Calculated properties

[CeF₆]³⁻ in aqueous solution (oct., spin mult. 2) was studied in ωB97M-V/SMD//B3LYP-D4 with no outer waters, where its WBO(Ce–F) equals 0.52.